Simulation summary

- interstitial C at the (113) twin boundary of C54-TiSi2, 1.4 solutes/nm², a < b < c setting: r2SCAN smallest distance between an carbon atom and any silicon atom 1.88 angstrom, smallest distance between an carbon atom and any titanium atom 2.03 angstrom, net Bader charge of the C solute atom -2.25 e, change in grain boundary normal expansion with respect to the clean boundary 0.07 angstrom
- interstitial carbon impurity at the (101) twin plane of NiSi (MnP prototype), solute coverage 1.98 atoms/nm²: r2SCAN (remark: a lower structure may exist; the solute changed the boundary's structure) smallest distance between an carbon atom and any silicon atom 1.94 angstrom, smallest distance between an carbon atom and any nickel atom 2.03 angstrom, net Bader charge of the C solute atom -1.62 e, change in grain boundary normal expansion with respect to the clean boundary 0.03 angstrom